Computed values

monoclinic Ca4CeN4 [No. 12] by DFT-r2SCAN -> rms vibrational amplitude of Ca in the a direction at 298 K 0.084 Å, square root of the b-axis mean-square displacement of Ca at 298 K 0.083 Å, Ca c-axis RMS displacement at 298 K 0.081 Å, rms vibrational amplitude of Ce in the a direction at 298 K 0.073 Å, square root of the b-axis mean-square displacement of Ce at 298 K 0.062 Å, Ce c-axis RMS displacement at 298 K 0.074 Å
monoclinic In3Mg2MnS8 [No. 12] by DFT-r2SCAN -> rms vibrational amplitude of Mg in the a direction at 298 K 0.103 Å, square root of the b-axis mean-square displacement of Mg at 298 K 0.106 Å, Mg c-axis RMS displacement at 298 K 0.102 Å, rms vibrational amplitude of Mn in the a direction at 298 K 0.105 Å, square root of the b-axis mean-square displacement of Mn at 298 K 0.093 Å, Mn c-axis RMS displacement at 298 K 0.088 Å
monoclinic ordered RuSb0.5As1.5 [No. 6] by DFT-r2SCAN -> rms vibrational amplitude of As in the a direction at 298 K 0.059 Å, square root of the b-axis mean-square displacement of As at 298 K 0.066 Å, As c-axis RMS displacement at 298 K 0.061 Å
orthorhombic InMgS4Sc [No. 74] by DFT-r2SCAN -> rms vibrational amplitude of Mg in the a direction at 298 K 0.105 Å, square root of the b-axis mean-square displacement of Mg at 298 K 0.110 Å, Mg c-axis RMS displacement at 298 K 0.113 Å, rms vibrational amplitude of Sc in the a direction at 298 K 0.100 Å, square root of the b-axis mean-square displacement of Sc at 298 K 0.092 Å, Sc c-axis RMS displacement at 298 K 0.097 Å
hexagonal La4MgO13Si3 [No. 173] by DFT-r2SCAN -> O c-axis RMS displacement at 298 K 0.092 Å, rms displacement of O perpendicular to c at 298 K 0.092 Å
Ba3ZnTiWO9 [P63mc] by DFT-r2SCAN -> W c-axis RMS displacement at 298 K 0.061 Å, rms displacement of W perpendicular to c at 298 K 0.068 Å, O c-axis RMS displacement at 298 K 0.095 Å, rms displacement of O perpendicular to c at 298 K 0.094 Å
monoclinic AsMnO6Pt [No. 15] by r2SCAN+U -> rms vibrational amplitude of As in the a direction at 298 K 0.052 Å, square root of the b-axis mean-square displacement of As at 298 K 0.051 Å, As c-axis RMS displacement at 298 K 0.063 Å, rms vibrational amplitude of O in the a direction at 298 K 0.068 Å, square root of the b-axis mean-square displacement of O at 298 K 0.069 Å, O c-axis RMS displacement at 298 K 0.077 Å
triclinic CrF6Ti [No. 2] by r2SCAN+U -> rms vibrational amplitude of Cr in the a direction at 298 K 0.076 Å, square root of the b-axis mean-square displacement of Cr at 298 K 0.075 Å, Cr c-axis RMS displacement at 298 K 0.072 Å, rms vibrational amplitude of Ti in the a direction at 298 K 0.078 Å, square root of the b-axis mean-square displacement of Ti at 298 K 0.077 Å, Ti c-axis RMS displacement at 298 K 0.072 Å